Calculated properties

formula  symmetry  method  calculated least direct gap [eV]
FeIn$_2$SiSe$_6$  P2$_1$2$_1$2  r2SCAN+rVV10  0.57